Calculations on SrNiSi$_3$ in I4mm with r2SCAN yield a volume of 17 Å³ per atom. Calculations on La$_2$NiP$_2$ in P6$_3$/mmc with r2SCAN yield a shear modulus of 48 GPa and a Young's modulus of 123 GPa. With PBEsol, we obtain for Li$_6$B$_7$C$_5$ in P$\bar{6}$2m a bulk modulus of 144 GPa. With r2SCAN, we obtain for Ca4Ti2Ta3N9 in P-3m1 a volume of 12 Å³ per atom.